Crystal  Symmetry  System  Functional  Remark  Result  experiment
PtNi3Ge4  No. 6  -  PBEsol  -  ρ_calc 9.871 g/cc; average nearest-neighbor distance 2.363 Å; a-axis lattice constant 5.390 Å; length of lattice vector b 3.519 Å; c 5.868 Å; lattice parameter β (conventional cell) 90.16 °  -
BaAuInAs2  P3m1  +3% uniaxial strain along [0001]  rev-vdW-DF2  -  average volume per atom 28.6 Å³/atom  -
ordered CdSi0.5Ge0.5O3  No. 146  -  PET-MAD-S 1.6 (machine-learned potential)  -  wavenumber of the lowest-lying optical phonon at the Brillouin zone centre (negative if imaginary) 120.2 cm-1  -
BiGaO2Te  No. 107  -  LDA  -  ρ_calc 8.688 g/cc; average nearest-neighbor distance 2.321 Å; a-axis lattice constant 3.685 Å; c 12.34 Å; average of the 4 shortest interatomic distances from the Ga site 2.035 Å  -
AlGa5P6  No. 8  (100) biaxial strain, ε = +1%  PBEsol+D3(BJ)  -  computed minimum direct band gap 1.482 eV  -
InGaCdO4  No. 160  keeping the InGaZnO4 lattice  PBE+D3(BJ)  -  computed bandgap 0.98 eV  -
fcc Ti  -  +3% biaxial strain in (110), no Poisson relaxation  optB88-vdW  -  density of electronic states g(E) within roughly 0.2 eV on either side of the Fermi level 1.829 states/eV per atom; average electron speed at the Fermi level 3.242 10⁵ m/s; ΔE vs. the undeformed cell 24.72 meV atom⁻¹; direction-averaged in-plane stress σip (positive for tension) 6.810 GPa  -
Tl2TaNbS5O  No. 47  P = 1 GPa  PBEsol  -  average volume per atom 20.6 Å³/atom  -
FeCoC2  No. 26  -  vdW-DF-cx  -  computed bandgap 0.00 eV  -
chalcopyrite CuGaSe2  -  -  PBEsol  -  melting temperature Tm 1093 K  melting point = 1310 K (chalcopyrite)
ordered In0.2Ga0.4Al0.4N  No. 8  +1.6% uniaxial deformation along [001]  PBEsol  -  effective mass of electrons 0.19 mₑ  -
WSe3  No. 113  -  r2SCAN  -  ρ_calc 4.456 g/cc; average nearest-neighbor distance 2.294 Å; a-axis lattice constant 12.62 Å; c 3.936 Å; mean first-shell distance at the Se site 2.841 Å  -
ordered Ta0.25Nb0.75C  No. 12  -  PBEsol  -  density of electronic states g(E) within roughly 0.2 eV on either side of the Fermi level 0.354 states/eV per atom  -
PbMg4S5  I4/mmm  -  PBEsol  -  hole eff. mass (directional harmonic avg.) 0.102 mₑ  -
BiGaO3  No. 194  keeping the LuGaO3 lattice  LDA  -  computed minimum direct band gap 1.743 eV  -
Hg2ZnTe3  No. 44  +3% uniaxial deformation along [010]  PBE  -  ΔE vs. the undeformed cell 3.934 meV atom⁻¹; stress along the uniaxial loading direction (positive for tension) 1.240 GPa  -
hexagonal BN  -  -1% uniaxial deformation along [11-20]  PBE0@PBE  doubtful: the step to a band edge, which was taken from another method's bands, may not hold here  computed bandgap 5.55 eV  unstrained BN (hexagonal, P63/mmc): band gap = 5.9 eV (direct)
ordered Ga0.5Al0.5Sb0.25As0.75  No. 42  P = 1 GPa  PBEsol  -  maximum first-shell Al–neighbour separation r_max 2.615 Å; volumetric strain -1.458 %  -
Y2InN3  No. 164  -  PET-MAD-S 1.6 (machine-learned potential)  -  average volume per atom 13.9 Å³/atom  -
ScGe2SbS5  P3m1  -  SCAN  doubtful  effective mass of electrons 0.84 mₑ  -
Sc2Os2O7  No. 227  -  SevenNet-0 (machine-learned potential)  -  Hill-averaged shear modulus GH 71.21 GPa; VRH Young's modulus 191.6 GPa; c11 311.8 GPa; c12 154.0 GPa; c44 66.49 GPa; polycrystalline Poisson's ratio ν (Hill average) 0.345  -
Ga4Al2P5As  No. 25  -0.5% uniaxial deformation along [010]  PBEsol  -  effective mass of electrons 0.36 mₑ  -
Sc3YIn2Ga3Sb9  No. 157  -  PBEsol  -  ρ_calc 6.364 g/cc; average nearest-neighbor distance 2.879 Å; a-axis lattice constant 6.986 Å; c 10.85 Å; average of the 6 shortest interatomic distances from the Sb site 2.960 Å  -
La2In  P63/mmc  -  r2SCAN  -  average volume per atom 32.9 Å³/atom  -
ordered GaSe0.5S0.5  -  free-standing 2D crystal, both in-plane lattice constants changed by +1.5%  PBEsol  doubtful  ionisation energy 5.89 eV  -
Mg4Zn3O7  No. 166  R-3m-ordered, unlike-pair fraction 29%  PBE  -  E_form -2.11 eV atom⁻¹  -
cubic perovskite BaNbO3  -  -  PBE  -  bulk modulus B 170 GPa  -
W2MoS6  -  free-standing 2D crystal, in-plane uniaxial ε = +0.8%, ⊥ shortest lattice translation  PBEsol  -  CBM depth below vacuum 4.00 eV  -
CsPbClI2  No. 47  -  PBE  -  E_form -1.25 eV atom⁻¹  -
CoIrCl6  -  free-standing 2D crystal, both in-plane lattice constants changed by +0.75%  PET-OMAD-S (machine-learned potential)  -  ΔE vs. the undeformed cell 0.817 meV atom⁻¹; avg. in-plane σ2D (tension > 0) 0.464 N/m  -
EuSiSb2  P3m1  -  MACE-MPA-0 (machine-learned potential)  -  wavenumber of the lowest-lying optical phonon at the Brillouin zone centre (negative if imaginary) 28.03 cm-1  -
PdNb2S6  -  sheet, +1% biaxial strain in its plane  MACE-MPA-0 (machine-learned potential)  -  ΔE vs. the undeformed cell 2.673 meV atom⁻¹; avg. in-plane σ2D (tension > 0) 1.257 N/m  -